formula	symmetry	functional	bulk modulus B0 [GPa]
ordered Al0.5Ga0.5Sb0.25As0.75	Pmm2, orthorhombic	PET-OMat-S (machine-learned potential)	58
Na8SeO3	Pm-3m, cubic	DFT (PBEsol)	38
Ga2AlBN4	P-42m, tetragonal	PBEsol+D3	239
LiScCu4 intermetallic	F-43m, cubic	PET-OMAD-S (machine-learned potential)	100
potassium silver fluoride (K2AgF5)	P4/mmm, tetragonal	DFT-LDA	32
beryllium cadmium zinc telluride (Be3Cd2Zn2Te7)	R3m, rhombohedral	PET-OMAD-S (machine-learned potential)	49
C4F12P2	P-1, triclinic	PET-MAD-S 1.6+D3(BJ) (machine-learned potential)	10
CdIn2SnO6	R-3	PET-OMAD-S (machine-learned potential)	133
strontium indium oxide (Sr2In2O5)	C2/m, monoclinic	DFT (PBEsol)	122
Ga4P3Bi	R3m	DFT (PBEsol)	65
LiTi2Ir3 intermetallic	P4/mmm, tetragonal	DFT (PBEsol)	210
MoRh3Al2 intermetallic	P4/mmm, tetragonal	HSE06 hybrid DFT	248
magnesium actinium oxide (MgAc2O4)	I4/mmm, tetragonal	HSE06 hybrid DFT	142
strontium lead tin oxide (SrPbSn2O6)	Imm2, orthorhombic	MACE-MPA-0 (machine-learned potential)	132
titanium zinc silicide (Ti6ZnSi)	Pm-3, cubic	HSE06 hybrid DFT	130
strontium metaniobate (SrNb2O6)	P-31m, trigonal	DFT (PBEsol)	101
Ti2AgZn	I4/mmm	PET-OMat-S (machine-learned potential)	98
ScAsO3	R3m, rhombohedral	PET-MAD-S 1.6 (machine-learned potential)	92
ordered MgS0.5Se0.25Te0.25	Cm, monoclinic	r2SCAN meta-GGA	61
RbAsS2	Cc	DFT (PBEsol)	12
ordered Hg0.2Zn0.8S	I-4, tetragonal	SevenNet-0 (machine-learned potential)	65
Ni3InSn2 intermetallic	P6/mmm, hexagonal	DFT (PBEsol)	128
TaWTiRu intermetallic	F-43m, cubic	DFT-LDA	261
Mg3Au2Ag3 intermetallic	P-62m, hexagonal	SevenNet-0 (machine-learned potential)	68